Q: What does MACE-MPA-0 (machine-learned potential) give for TiCrC2 (space group R-3m)?
A: The energy of formation is -0.47 eV/atom.

Task: estimate the PET-MAD-S 1.6 (machine-learned potential) result for TiSiO4 (titanium orthosilicate) (space group Cmmm) (+1.5% biaxial strain parallel to (001)) (remark: without LO-TO splitting).
Answer: top optical phonon 838 cm-1

Q: What does GW (G₀W₀@PBEsol) give for Ge4SSe2Te (space group Pm) (uniaxially strained by +3.6% along [100])?
A: The calculated band gap is 0.95 eV.

Task: estimate the LDA result for SbAl2PAs2 (space group Cm).
Answer: volume 23.5 Å³/atom

Q: What does SevenNet-0 (machine-learned potential) give for MgZnO2 (space group Cmmm) (started as Cmmm (form 1))?
A: The bulk modulus is 113 GPa.

Q: What does SevenNet-0 (machine-learned potential) give for Ag2CoSn (space group Pm) (remark: doubtful: it relaxed to a cell whose proportions differ from the given one's by over 8%)?
A: The lowest optical phonon at the zone centre (negative if imaginary) is 31.90 cm⁻¹.

Q: What does optB88-vdW give for CuTaS3 (space group Pnma) (uniaxially strained by -1.5% along [001])?
A: The mean electron mass is 0.84 m_e.

Task: estimate the PBEsol result for Pt2NCl (space group P4_2) (+1.5% biaxial strain parallel to (001)).
Answer: density of states within about 0.4 eV of the Fermi level 0.627 states/eV per atom

Q: What does PBEsol give for InGa3Al2N6 (space group Pm) (+1% uniaxial strain along [010]) (remark: doubtful)?
A: The hole mass (harmonic mean over directions) is 0.515 m_e.

Task: estimate the PBE result for Ba2Ge2Se3Te3 (space group Cm).
Answer: density of states within about 0.2 eV of the Fermi level 0.422 states/eV per atom

Q: What does PET-MAD-S 1.6 (machine-learned potential) give for AgBi2 (space group I4/mmm)?
A: The volume is 27.1 Å³/atom.

Q: What does GFN1-xTB (tight binding) give for GeSi5 (space group Imm2) (shear strain of +2.4% between the [100] and [001] directions)?
A: The hole mass (harmonic mean over directions) is 0.290 m_e, the energy relative to the unstrained cell is 2.180 meV/atom and the shear stress is 1.303 GPa.